Simulation summary

1. reaction Ni(CH2CHCH2)2(g) → Ni(s) + 7/2 C(s) + 5/2 CH4(g): rev-vdW-DF2 (remark: this method missed its lab check, putting depositions too far uphill) electronic energy of reaction -3.86 eV, thermodynamic driving force as ΔG of reaction at 200 °C, each gas at 1 bar -4.63 eV, thermodynamic driving force as ΔG of reaction at 300 °C, each gas at 1 bar -4.77 eV, thermodynamic driving force as ΔG of reaction at 400 °C, each gas at 1 bar -4.91 eV
2. Ga-site-doped GaSb (F-43m) with 2.7×10²⁰ Cd atoms per cm³ (1.56% of that sublattice), periodic array of neutral dopants, at the undoped r2SCAN+rVV10 lattice, no spin-orbit coupling: LAK on r2SCAN geometries (remark: not checked against measurements) rigid-band E$_{V}$ − E$_{F}$ of the undoped host at the same hole density 0.164 eV, Fermi-level density of states N(E$_{F}$) for the same number of holes in rigid host bands 2.6e+21 per eV per cm³